Simulation summary

rhombohedral LuRbSe2 (R-3m, no. 166), hole transport; r2SCAN+SOC; thermopower at 600 K for a doping level of 1e+18 cm⁻³ 549 μV/K; thermopower at 600 K for a doping level of 1e+19 cm⁻³ 353 μV/K; thermopower at 600 K for a doping level of 1e+20 cm⁻³ 175 μV/K; thermopower at 600 K for a doping level of 1e+21 cm⁻³ 65 μV/K
orthorhombic Sr2OI2 (Ibam, no. 72), electron carriers; HSE06+SOC; thermopower at 600 K for a doping level of 1e+18 cm⁻³ -513 μV/K; thermopower at 600 K for a doping level of 1e+19 cm⁻³ -318 μV/K; thermopower at 600 K for a doping level of 1e+20 cm⁻³ -148 μV/K
CsMgH3 (R-3m), electrons; r2SCAN+SOC; thermopower at 600 K for a doping level of 1e+18 cm⁻³ -465 μV/K; thermopower at 600 K for a doping level of 1e+19 cm⁻³ -271 μV/K; thermopower at 600 K for a doping level of 1e+20 cm⁻³ -104 μV/K
cubic BiNiDy (F-43m, no. 216), electron carriers; HSE06; thermopower at 600 K for a doping level of 1e+18 cm⁻³ 25 μV/K; thermopower at 600 K for a doping level of 1e+19 cm⁻³ -274 μV/K; thermopower at 600 K for a doping level of 1e+20 cm⁻³ -253 μV/K; thermopower at 600 K for a doping level of 1e+21 cm⁻³ -85 μV/K
monoclinic NbLi3O4 (P2/c, no. 13), hole transport; HSE06+SOC; thermopower at 600 K for a doping level of 1e+18 cm⁻³ 805 μV/K; thermopower at 600 K for a doping level of 1e+19 cm⁻³ 607 μV/K; thermopower at 600 K for a doping level of 1e+20 cm⁻³ 409 μV/K; thermopower at 600 K for a doping level of 1e+21 cm⁻³ 218 μV/K
rhombohedral SrGa2O7B2 (R32, no. 155), hole transport; r2SCAN+SOC (remark: The holes are so heavy that they may hop rather than move in bands, which the calculation assumes); thermopower at 600 K for a doping level of 1e+18 cm⁻³ 847 μV/K; thermopower at 600 K for a doping level of 1e+19 cm⁻³ 649 μV/K; thermopower at 600 K for a doping level of 1e+20 cm⁻³ 450 μV/K; thermopower at 600 K for a doping level of 1e+21 cm⁻³ 249 μV/K
orthorhombic GaCaB3O7 (Cmme, no. 67), hole transport; HSE06+SOC; thermopower at 600 K for a doping level of 1e+18 cm⁻³ 781 μV/K; thermopower at 600 K for a doping level of 1e+19 cm⁻³ 583 μV/K; thermopower at 600 K for a doping level of 1e+20 cm⁻³ 386 μV/K; thermopower at 600 K for a doping level of 1e+21 cm⁻³ 198 μV/K
orthorhombic CrMg2SrN4 (Pmn21, no. 31), electron carriers; HSE06+SOC; thermopower at 600 K for a doping level of 1e+18 cm⁻³ -798 μV/K; thermopower at 600 K for a doping level of 1e+19 cm⁻³ -599 μV/K; thermopower at 600 K for a doping level of 1e+20 cm⁻³ -401 μV/K; thermopower at 600 K for a doping level of 1e+21 cm⁻³ -207 μV/K
orthorhombic InAgSeS (I212121, no. 24), electron carriers; r2SCAN+SOC (remark: The undoped crystal's own electrons and holes change the coefficient by 10 μV/K or more up to 10¹⁸ per cm³ at 900 K, and the second set's often at heavier doping and lower temperature too. Those values hang on the gap, and on giving electrons and holes the same relaxation time. r2SCAN usually makes a gap too narrow. HSE06 gives these bands a gap of 1.23 eV); thermopower at 600 K for a doping level of 1e+18 cm⁻³ -306 μV/K; thermopower at 600 K for a doping level of 1e+19 cm⁻³ -136 μV/K; thermopower at 600 K for a doping level of 1e+20 cm⁻³ -46 μV/K
InS (R-3m), electrons; HSE06+SOC; thermopower at 600 K for a doping level of 1e+18 cm⁻³ -369 μV/K; thermopower at 600 K for a doping level of 1e+19 cm⁻³ -183 μV/K; thermopower at 600 K for a doping level of 1e+20 cm⁻³ -61 μV/K
rhombohedral Bi3CaO6 (R-3, no. 148), hole transport; r2SCAN+SOC (remark: The undoped crystal's own electrons and holes change the coefficient by 10 μV/K or more up to 10²¹ per cm³ at 300 K, up to 10²¹ at 600 K and up to 10²¹ at 900 K, and the second set's often at heavier doping and lower temperature too. Those values hang on the overlap, and on giving electrons and holes the same relaxation time. r2SCAN can close a real gap. HSE06 gives these bands no gap); thermopower at 600 K for a doping level of 1e+18 cm⁻³ 16 μV/K; thermopower at 600 K for a doping level of 1e+19 cm⁻³ 16 μV/K; thermopower at 600 K for a doping level of 1e+20 cm⁻³ 15 μV/K; thermopower at 600 K for a doping level of 1e+21 cm⁻³ 3 μV/K
cubic NaH (Fm-3m, no. 225), hole transport; r2SCAN+SOC; thermopower at 600 K for a doping level of 1e+18 cm⁻³ 839 μV/K; thermopower at 600 K for a doping level of 1e+19 cm⁻³ 641 μV/K; thermopower at 600 K for a doping level of 1e+20 cm⁻³ 443 μV/K; thermopower at 600 K for a doping level of 1e+21 cm⁻³ 248 μV/K
Ag6SiO4(SeO4) (I41/amd), holes; HSE06+SOC; thermopower at 600 K for a doping level of 1e+18 cm⁻³ 604 μV/K; thermopower at 600 K for a doping level of 1e+19 cm⁻³ 409 μV/K; thermopower at 600 K for a doping level of 1e+20 cm⁻³ 217 μV/K; thermopower at 600 K for a doping level of 1e+21 cm⁻³ 51 μV/K
rhombohedral BiGa3B4O12 (R32, no. 155), hole transport; r2SCAN+SOC; thermopower at 600 K for a doping level of 1e+18 cm⁻³ 719 μV/K; thermopower at 600 K for a doping level of 1e+19 cm⁻³ 520 μV/K; thermopower at 600 K for a doping level of 1e+20 cm⁻³ 323 μV/K; thermopower at 600 K for a doping level of 1e+21 cm⁻³ 133 μV/K
rhombohedral BiLaO3 (R3c, no. 161), electron carriers; r2SCAN+SOC; thermopower at 600 K for a doping level of 1e+18 cm⁻³ -742 μV/K; thermopower at 600 K for a doping level of 1e+19 cm⁻³ -544 μV/K; thermopower at 600 K for a doping level of 1e+20 cm⁻³ -346 μV/K; thermopower at 600 K for a doping level of 1e+21 cm⁻³ -150 μV/K
tetragonal Al3CuP2Se2 (P-4m2, no. 115), electron carriers; HSE06+SOC; thermopower at 600 K for a doping level of 1e+18 cm⁻³ -558 μV/K; thermopower at 600 K for a doping level of 1e+19 cm⁻³ -361 μV/K; thermopower at 600 K for a doping level of 1e+20 cm⁻³ -178 μV/K; thermopower at 600 K for a doping level of 1e+21 cm⁻³ -55 μV/K